Simulation summary

## Cs3ZnF6 (C2/m)
r2SCAN meta-GGA results
mean Bader charge (Cs): 0.93 e
mean Bader charge (Zn): 1.69 e
mean Bader charge (F): -0.75 e

## LiAl(PO4)(OH) (P-1)
HSE06 hybrid DFT results
calculated band gap: 7.94 eV

## EuPd(IO3)4 (P1)
r2SCAN meta-GGA results
magnetisation: 0.28 T
spin polarisation at Fermi level: 100 %

## LiSbP2O7 (P21)
r2SCAN meta-GGA results
calculated least direct gap: 4.92 eV
calculated band gap with spin-orbit coupling: 4.63 eV

## Zr3PtC (Imma)
r2SCAN meta-GGA results
nearest neighbours (Zr–C): 2.29 Å
nearest neighbours (Zr–Pt): 2.64 Å

## Th2NBr3 (C2/m)
HSE06 hybrid DFT results
calculated band gap: 0.77 eV

## Li4FeRuO6 (C2)
r2SCAN+U results
nearest neighbours (Ru–O): 1.95 Å
nearest neighbours (Fe–O): 2.01 Å
nearest neighbours (Li–O): 2.05 Å

## Sr3In2As4 (Pnnm)
r2SCAN+rVV10 results
nearest neighbours (In–As): 2.65 Å
nearest neighbours (Sr–As): 3.07 Å